Computed values

formula, space group, functional, "E_mix (ref. Ag2HgSnSe2Te2 and Cu2HgSnSe2Te2, both Fmm2) [meV per atom]"
CuAgHgSnSe2Te2, C2, DFT-HSE06, 0.048